[r2SCAN+rVV10] a 3-atom Ni cluster on monolayer MoTe2, lowest form found, unreacted with the surface (remark: this method missed its lab check; an atom lies within the surface; includes the cost of raising sunken adatoms to the surface; rests on an intact structure that is metastable against reacting with the surface; the flat form isn't level): binding energy per atom against isolated adatoms (positive if bound) = -0.20 eV, energy to detach one atom as an isolated adatom = 0.15 eV
[DFT-PBEsol] adsorbed Ta cluster of size n = 2 on Rh(111), putative global minimum, unreacted with the surface (remark: the same calculation in r2SCAN+rVV10 missed its lab check): binding energy per atom against isolated adatoms (positive if bound) = -0.21 eV, energy to detach one atom as an isolated adatom = -0.43 eV, energy per atom relative to the bulk metal = 0.44 eV, binding energy per atom against free atoms (positive if bound) = 8.49 eV
[DFT-PBEsol] 4-atom magnesium cluster supported on monolayer HfS₂ in the 1T phase, putative global minimum, unreacted with the surface (remark: the same calculation in r2SCAN+rVV10 missed its lab check; the flat form isn't level): binding energy per atom against isolated adatoms (positive if bound) = -0.30 eV, energy to detach one atom as an isolated adatom = -0.50 eV, energy per atom relative to the bulk metal = 0.26 eV, binding energy per atom against free atoms (positive if bound) = 1.45 eV, energy to split into adsorbed clusters of 2 and 2 atoms = -0.15 eV
[RPBE] Re_3 on clean W-terminated WC(0001), putative global minimum, unreacted with the surface (remark: the same calculation in r2SCAN+rVV10 missed its lab check): binding energy per atom against isolated adatoms (positive if bound) = 0.09 eV, energy to detach one atom as an isolated adatom = 0.42 eV, energy per atom relative to the bulk metal = 1.34 eV, binding energy per atom against free atoms (positive if bound) = 5.71 eV
[RPBE] 3-atom Pt cluster on the bare TiC(100) surface, putative global minimum, unreacted with the surface (remark: the same calculation in r2SCAN+rVV10 missed its lab check): binding energy per atom against isolated adatoms (positive if bound) = 0.37 eV, energy to detach one atom as an isolated adatom = 0.68 eV, energy per atom relative to the bulk metal = 0.53 eV, binding energy per atom against free atoms (positive if bound) = 4.30 eV
[rev-vdW-DF2] Re_5 cluster on monolayer WS₂, putative global minimum, unreacted with the surface (remark: the same calculation in r2SCAN+rVV10 missed its lab check; the intact adatom is only metastable): binding energy per atom against isolated adatoms (positive if bound) = 3.33 eV
[r2SCAN+rVV10] a 3-atom Co cluster on Si0.5Ge0.5(100)-(2×1), with one H on each dimer atom, lowest form found, including any reaction with the surface (remark: this method missed its lab check; an atom lies within the surface; it reacts with the surface, and a lower structure may well be missing): binding energy per atom against isolated adatoms (positive if bound) = 0.38 eV
[r2SCAN+rVV10] 4-atom silver cluster supported on monolayer SnS₂ in the 1T phase, putative global minimum, unreacted with the surface (remark: this method missed its lab check): binding energy per atom against isolated adatoms (positive if bound) = 0.29 eV, energy to detach one atom as an isolated adatom = 0.55 eV, energy per atom relative to the bulk metal = 1.12 eV, binding energy per atom against free atoms (positive if bound) = 2.05 eV, energy to split into adsorbed clusters of 2 and 2 atoms = 1.72 eV
[RPBE] a 4-atom Nb cluster on Ti(0001), lowest form found, unreacted with the surface (remark: the same calculation in r2SCAN+rVV10 missed its lab check; the slab's magnetism may be an artefact): binding energy per atom against isolated adatoms (positive if bound) = 0.78 eV, energy to detach one atom as an isolated adatom = 0.97 eV, energy per atom relative to the bulk metal = 0.65 eV, binding energy per atom against free atoms (positive if bound) = 5.74 eV, energy to split into adsorbed clusters of 2 and 2 atoms = 1.15 eV
[DFT-PBEsol] 2-atom Nb cluster on hydroxylated α-Al₂O₃(0001), with 15.3 bridging OH per nm², putative global minimum, unreacted with the surface (remark: the same calculation in r2SCAN+rVV10 missed its lab check; may include a change of the surface itself; rests on an intact structure that is metastable against reacting with the surface): binding energy per atom against isolated adatoms (positive if bound) = 2.13 eV, energy to detach one atom as an isolated adatom = 4.26 eV, energy per atom relative to the bulk metal = 4.12 eV
[r2SCAN+rVV10] 6-atom Mg cluster on bare β-Mo₂N(001), putative global minimum, unreacted with the surface (remark: this method missed its lab check; a larger cell may hold a lower, longer shape; the slab's magnetism may be an artefact): binding energy per atom against isolated adatoms (positive if bound) = 0.37 eV, energy to detach one atom as an isolated adatom = 0.35 eV, energy per atom relative to the bulk metal = -0.42 eV, binding energy per atom against free atoms (positive if bound) = 2.24 eV, energy to split into adsorbed clusters of 4 and 2 atoms = 0.35 eV, energy to split into adsorbed clusters of 3 and 3 atoms = 0.72 eV
[r2SCAN+rVV10] Bi_5 on Mo(110)-(2×1)-O (0.5 ML, threefold hollow sites), putative global minimum, unreacted with the surface (remark: this method missed its lab check; a larger cell may hold a lower, longer shape; rests on an intact structure that is metastable against reacting with the surface; the flat form isn't level): binding energy per atom against isolated adatoms (positive if bound) = -0.15 eV, energy to detach one atom as an isolated adatom = -0.09 eV, binding energy per atom against free atoms (positive if bound) = 2.77 eV, energy to split into adsorbed clusters of 3 and 2 atoms = -0.52 eV
[r2SCAN+rVV10] Pd2 on S-deficient monolayer MoS₂ (freestanding, one S vacancy per 16 top S sites), putative global minimum, unreacted with the surface (remark: this method missed its lab check; each separated part has a vacancy of its own; the flat form isn't level): binding energy per atom against isolated adatoms (positive if bound) = -0.93 eV, energy to detach one atom as an isolated adatom = -1.85 eV
[DFT-PBEsol] 4-atom Zn cluster on the bare GaN(101̄0) surface, putative global minimum, unreacted with the surface (remark: the same calculation in r2SCAN+rVV10 missed its lab check): binding energy per atom against isolated adatoms (positive if bound) = 0.17 eV, energy to detach one atom as an isolated adatom = 0.46 eV, energy per atom relative to the bulk metal = 0.39 eV, binding energy per atom against free atoms (positive if bound) = 1.19 eV, energy to split into adsorbed clusters of 2 and 2 atoms = 0.63 eV
[DFT-PBEsol] 6-atom Nb cluster on the bare TaC(100) surface, putative global minimum, unreacted with the surface (remark: the same calculation in r2SCAN+rVV10 missed its lab check): binding energy per atom against isolated adatoms (positive if bound) = 1.76 eV, energy to detach one atom as an isolated adatom = 2.57 eV, energy per atom relative to the bulk metal = 0.86 eV, energy to split into adsorbed clusters of 4 and 2 atoms = 1.53 eV, energy to split into adsorbed clusters of 3 and 3 atoms = 3.28 eV
[rev-vdW-DF2] Sn_4 on unpassivated Si(100) p(2×2) (buckled-dimer reconstruction), putative global minimum, unreacted with the surface (remark: the same calculation in r2SCAN+rVV10 missed its lab check; may include a change of the surface itself; a cluster changed between flat and heaped in this method; the flat form isn't level): binding energy per atom against isolated adatoms (positive if bound) = 0.27 eV, energy to detach one atom as an isolated adatom = 0.14 eV
[r2SCAN+rVV10] Ag_3 on clean rutile TiO₂(110), putative global minimum, unreacted with the surface (remark: this method missed its lab check; depends on the slab's thickness): binding energy per atom against isolated adatoms (positive if bound) = 0.90 eV, energy to detach one atom as an isolated adatom = 1.21 eV, energy per atom relative to the bulk metal = 1.19 eV, binding energy per atom against free atoms (positive if bound) = 1.98 eV
[DFT-PBEsol] 2-atom Zn cluster on the bare GaAs(110) surface, putative global minimum, unreacted with the surface (remark: the same calculation in r2SCAN+rVV10 missed its lab check): binding energy per atom against isolated adatoms (positive if bound) = -0.04 eV, energy to detach one atom as an isolated adatom = -0.08 eV, energy per atom relative to the bulk metal = 0.66 eV, binding energy per atom against free atoms (positive if bound) = 0.93 eV
[RPBE] adsorbed Mn cluster of size n = 2 on Al(111), putative global minimum, unreacted with the surface (remark: the same calculation in r2SCAN+rVV10 missed its lab check; rests on an intact structure that is metastable against reacting with the surface; its magnetic state differs between methods): binding energy per atom against isolated adatoms (positive if bound) = 0.26 eV, energy to detach one atom as an isolated adatom = 0.52 eV, binding energy per atom against free atoms (positive if bound) = 2.11 eV
[DFT-PBEsol] Ti_4 cluster on the clean distorted cubic TaN(100) surface, putative global minimum, unreacted with the surface (remark: the same calculation in r2SCAN+rVV10 missed its lab check; the intact adatom is only metastable; rests on an intact structure that is metastable against reacting with the surface; a soft, vacancy-free slab, unlike the real crystal): binding energy per atom against isolated adatoms (positive if bound) = 1.12 eV, energy to detach one atom as an isolated adatom = 2.14 eV
[DFT-PBEsol] a 3-atom Bi cluster on 4H-SiC(0001), with one H on each top Si atom, lowest form found, unreacted with the surface (remark: the same calculation in r2SCAN+rVV10 missed its lab check; rests on an intact structure that is metastable against reacting with the surface): binding energy per atom against isolated adatoms (positive if bound) = 1.83 eV, energy to detach one atom as an isolated adatom = 2.48 eV
[rev-vdW-DF2] supported Ta4 cluster on low-cristobalite SiO₂(101) covered with OSiMe3 at 2.4 groups/nm² and OH at 2.4 groups/nm², putative global minimum, unreacted with the surface (remark: the same calculation in r2SCAN+rVV10 missed its lab check; an atom lies within the surface; may include a change of the surface itself; includes the cost of raising sunken adatoms to the surface; rests on an intact structure that is metastable against reacting with the surface): binding energy per atom against isolated adatoms (positive if bound) = 4.02 eV, energy to detach one atom as an isolated adatom = 5.84 eV
[rev-vdW-DF2] 2-atom Pd cluster on the bare InP(110) surface, putative global minimum, including any reaction with the surface (remark: the same calculation in r2SCAN+rVV10 missed its lab check; an atom lies within the surface; includes the cost of raising sunken adatoms to the surface; it reacts with the surface, and a lower structure may well be missing): binding energy per atom against isolated adatoms (positive if bound) = 0.19 eV
[r2SCAN+rVV10] Ru_4 on NH-terminated TiN(111), NH filling every site of the next N layer, putative global minimum, unreacted with the surface (remark: this method missed its lab check; the intact adatom is only metastable; rests on an intact structure that is metastable against reacting with the surface; an idealized termination): binding energy per atom against isolated adatoms (positive if bound) = 0.62 eV
[r2SCAN+rVV10] In_6 on unpassivated Ge(100) p(2×2) (buckled-dimer reconstruction), putative global minimum, unreacted with the surface (remark: this method missed its lab check; the flat form isn't level): binding energy per atom against isolated adatoms (positive if bound) = 0.35 eV, energy to detach one atom as an isolated adatom = 0.31 eV, binding energy per atom against free atoms (positive if bound) = 2.88 eV, energy to split into adsorbed clusters of 4 and 2 atoms = 0.03 eV, energy to split into adsorbed clusters of 3 and 3 atoms = -0.01 eV
[RPBE] a 6-atom Mg cluster on Ru(0001), with a full layer of H in fcc hollows, lowest form found, unreacted with the surface (remark: the same calculation in r2SCAN+rVV10 missed its lab check): binding energy per atom against isolated adatoms (positive if bound) = 0.28 eV, energy to detach one atom as an isolated adatom = 0.43 eV, energy per atom relative to the bulk metal = 0.16 eV, binding energy per atom against free atoms (positive if bound) = 1.18 eV, energy to split into adsorbed clusters of 4 and 2 atoms = 0.48 eV, energy to split into adsorbed clusters of 3 and 3 atoms = 0.07 eV
[DFT-PBEsol] adsorbed Ta cluster of size n = 2 on Pt(111), putative global minimum, unreacted with the surface (remark: the same calculation in r2SCAN+rVV10 missed its lab check): binding energy per atom against isolated adatoms (positive if bound) = -0.42 eV, energy to detach one atom as an isolated adatom = -0.85 eV, energy per atom relative to the bulk metal = 0.64 eV, binding energy per atom against free atoms (positive if bound) = 8.29 eV
[HSE06+D3(BJ)//r2SCAN+rVV10] 4-atom Nb cluster on the bare AlN(101̄0) surface, putative global minimum, unreacted with the surface (remark: the same calculation in r2SCAN+rVV10 missed its lab check; the flat form isn't level): binding energy per atom against isolated adatoms (positive if bound) = 1.30 eV, binding energy per atom against free atoms (positive if bound) = 5.13 eV, energy to split into adsorbed clusters of 2 and 2 atoms = 2.66 eV
[rev-vdW-DF2] a 2-atom Pd cluster on monolayer MoSe2, lowest form found, unreacted with the surface (remark: the same calculation in r2SCAN+rVV10 missed its lab check): binding energy per atom against isolated adatoms (positive if bound) = 0.05 eV, energy to detach one atom as an isolated adatom = 0.10 eV, energy per atom relative to the bulk metal = 1.81 eV, binding energy per atom against free atoms (positive if bound) = 2.22 eV
[r2SCAN+rVV10] Mg_4/m-HfO₂(1̄11) (clean surface), putative global minimum, unreacted with the surface (remark: this method missed its lab check; rests on an intact structure that is metastable against reacting with the surface; the flat form isn't level): binding energy per atom against isolated adatoms (positive if bound) = 0.27 eV, energy to detach one atom as an isolated adatom = 0.26 eV
[DFT-PBEsol] 5-atom Zn cluster on bare β-Si₃N₄(0001), putative global minimum, unreacted with the surface (remark: the same calculation in r2SCAN+rVV10 missed its lab check; the intact adatom is only metastable; the surface is metastable, as it has a lower form): binding energy per atom against isolated adatoms (positive if bound) = 0.25 eV, energy to detach one atom as an isolated adatom = 0.27 eV
[r2SCAN+rVV10] a 6-atom Re cluster on Ir(111), lowest form found, unreacted with the surface (remark: this method missed its lab check): binding energy per atom against isolated adatoms (positive if bound) = 1.10 eV, energy to detach one atom as an isolated adatom = 1.56 eV, energy per atom relative to the bulk metal = 1.31 eV, binding energy per atom against free atoms (positive if bound) = 6.65 eV, energy to split into adsorbed clusters of 4 and 2 atoms = 2.45 eV, energy to split into adsorbed clusters of 3 and 3 atoms = 1.94 eV